DFT results

Crystal, Space group, Functional, Remark, Result, observed
B2 ScAg, "Pm-3m, No. 221", GGA-PBEsol, -, DOS within ~0.2 eV of E_F 0.822 states/eV per atom; direction-averaged ω_p 5.033 eV; (ρλ)_avg over directions 10.21 10⁻¹⁶ Ω m², -
Ta-V compound TaV, "Pm-3m, No. 221", GGA-PBE, -, DOS within ~0.2 eV of E_F 1.732 states/eV per atom; average v_F 4.190 10⁵ m/s, -
Ru-Rh-Ag-Al compound RuRhAgAl, "F-43m, No. 216", GGA-PBEsol, -, DOS within ~0.2 eV of E_F 1.165 states/eV per atom; average v_F 2.900 10⁵ m/s; VRH shear modulus G 67.39 GPa; Hill-averaged Young's modulus 182.2 GPa; single-crystal elastic constant C11 244.0 GPa; single-crystal elastic constant C12 185.3 GPa, -
zirconium vanadium boride ZrVB2, "P4/mmm, No. 123", GGA-PBE, -, DOS within ~0.2 eV of E_F 0.390 states/eV per atom; average v_F 6.095 10⁵ m/s, -
Rh-Pt-Ni-Al compound RhPtNiAl3, "P4mm, No. 99", PW91, -, DOS within ~0.2 eV of E_F 0.359 states/eV per atom, -
AlGa2, Fm-3m, r²SCAN, doubtful, DOS within ~0.2 eV of E_F 0.379 states/eV per atom; average v_F 12.58 10⁵ m/s, -
Na-Al-Ga compound NaAlGa, "P4/nmm, No. 129", LDA+SOC, -, DOS within ~0.2 eV of E_F 0.381 states/eV per atom, -
body-centered tetragonal indium, -, GGA-PBEsol, -, DOS within ~0.2 eV of E_F 0.452 states/eV per atom; average v_F 15.23 10⁵ m/s; VRH shear modulus G 4.32 GPa; Hill-averaged Young's modulus 12.54 GPa; single-crystal elastic constant C11 49.35 GPa; single-crystal elastic constant C12 39.85 GPa, "shear modulus 3.73 GPa (face-centred tetragonal), Young's modulus 10.8 GPa (in tension), C11 44.5 GPa (single crystal, 293 K), C12 39.5 GPa (single crystal, 293 K)"